First-principles data

* beta-SeO₂: r2SCAN Kurtz–Perry effective second-harmonic generation coefficient dKP 5.79 pm/V, max. d_SHG (all polarizations parallel) 9.16 pm/V, Miller's delta 0.218 pm/V
* MoTiMgO₆ in No. 102: r2SCAN Kurtz–Perry effective second-harmonic generation coefficient dKP 7.23 pm/V, max. d_SHG (all polarizations parallel) 11.4 pm/V, Miller's delta 0.041 pm/V
* Zn₂MgS₃ in No. 44: r2SCAN Kurtz–Perry effective second-harmonic generation coefficient dKP 5.05 pm/V, max. d_SHG (all polarizations parallel) 7.21 pm/V, Miller's delta 0.092 pm/V
* AlAgGeTe₄ in No. 82: r2SCAN Kurtz–Perry effective second-harmonic generation coefficient dKP 165 pm/V, max. d_SHG (all polarizations parallel) 226 pm/V, Miller's delta 0.213 pm/V
* TiBa₂OF₆ in No. 9: r2SCAN Kurtz–Perry effective second-harmonic generation coefficient dKP 4.09 pm/V, max. d_SHG (all polarizations parallel) 8.39 pm/V, Miller's delta 0.774 pm/V
* AlLaBa₂S₅ in No. 36: r2SCAN Kurtz–Perry effective second-harmonic generation coefficient dKP 3.15 pm/V, max. d_SHG (all polarizations parallel) 5.30 pm/V, Miller's delta 0.054 pm/V
* Zn₄P₆N₁₂S in No. 217: r2SCAN Kurtz–Perry effective second-harmonic generation coefficient dKP 2.56 pm/V, max. d_SHG (all polarizations parallel) 3.49 pm/V, index of refraction 2.055, Miller's delta 0.076 pm/V
* GaMg₂PN₄ in No. 31: r2SCAN Kurtz–Perry effective second-harmonic generation coefficient dKP 1.25 pm/V, max. d_SHG (all polarizations parallel) 1.79 pm/V, Miller's delta 0.033 pm/V